At the PBEsol on r²SCAN geometries level, Co on Ni's site in NiAl [Pm-3m] shows a local magnetic moment on Co of 0.0 μ_B.

According to r2SCAN, Co on Ir's site at the antiphase boundary on (110) in IrAl [Pm-3m, No. 221] (displacement vector 1/2[1-11], after lateral displacement from the ideal structure) has a m_Co at the fault-plane nearest site of 1.08 μ_B and a magnetic moment of the cobalt atom at a site remote from the fault plane of 1.37 μ_B.

At the optB86b-vdW on r²SCAN geometries level, Co diffusing by the vacancy mechanism in Ti5Si3 (pentatitanium trisilicide) [P6_3/mcm, No. 193] (substitutional on the Ti site, paired with V_Ti) shows a Co magnetic moment in the lowest-energy configuration of 0.0 μ_B.

According to RPBE on r²SCAN geometries, Co migration by the vacancy mechanism in Ti [P63/mmc] (on Ti's site, paired with a vacancy of Ti) has a local magnetic moment on Co in the transition state of 1.03 μ_B.